DFT results

r2SCAN+rVV10 predicts that MgMn3Te4 (P-4m2) has a maximum phonon frequency of 297 cm-1, a frequency of the highest longitudinal optical (LO) mode at the Γ point of 294 cm-1, a first moment of the normalized phonon density of states of 136 cm-1, a Debye temperature θD from the average phonon frequency of 260 K, a largest phonon band gap of 54 cm-1 and a vibrational zero-point energy of 25.2 meV per atom.
r2SCAN gives Ag1 Cu1 In2 S4 (I-42m) a maximum phonon frequency of 334 cm-1, a first moment of the normalized phonon density of states of 181 cm-1, a Debye temperature θD from the average phonon frequency of 346 K, a largest phonon band gap of 68 cm-1, a vibrational zero-point energy of 33.6 meV per atom and a cv at 298 K of 0.348 J g⁻¹ K⁻¹.
r2SCAN predicts that Ba2 Cu1 F6 (Cmce) has a maximum phonon frequency of 552 cm-1, a frequency of the highest longitudinal optical (LO) mode at the Γ point of 552 cm-1, a first moment of the normalized phonon density of states of 210 cm-1, a Debye temperature θD from the average phonon frequency of 404 K, a largest phonon band gap of 45 cm-1 and a vibrational zero-point energy of 39.1 meV per atom.
r2SCAN predicts that Ca1 H2 O2 (C2/c) has a maximum phonon frequency of 3804 cm-1, a frequency of the highest longitudinal optical (LO) mode at the Γ point of 3804 cm-1, a first moment of the normalized phonon density of states of 826 cm-1, a Debye temperature θD from the average phonon frequency of 1585 K, a largest phonon band gap of 2707 cm-1 and a vibrational zero-point energy of 153.7 meV per atom.
r2SCAN predicts that Li1 Mg2 N4 Re1 (Pmn21) has a maximum phonon frequency of 981 cm-1, a first moment of the normalized phonon density of states of 427 cm-1, a Debye temperature θD from the average phonon frequency of 818 K, a largest phonon band gap of 183 cm-1, a vibrational zero-point energy of 79.3 meV per atom and a cv at 298 K of 0.471 J g⁻¹ K⁻¹.
r2SCAN gives Ag2AsS2 (C2/m) a maximum phonon frequency of 388 cm-1, a first moment of the normalized phonon density of states of 154 cm-1, a Debye temperature θD from the average phonon frequency of 295 K, a largest phonon band gap of 73 cm-1, a vibrational zero-point energy of 28.6 meV per atom and a cv at 298 K of 0.330 J g⁻¹ K⁻¹.
r2SCAN gives X1-Er2SiO5 a maximum phonon frequency of 1080 cm-1, a frequency of the highest longitudinal optical (LO) mode at the Γ point of 1074 cm-1, a first moment of the normalized phonon density of states of 407 cm-1, a Debye temperature θD from the average phonon frequency of 780 K, a largest phonon band gap of 229 cm-1 and a vibrational zero-point energy of 75.6 meV per atom.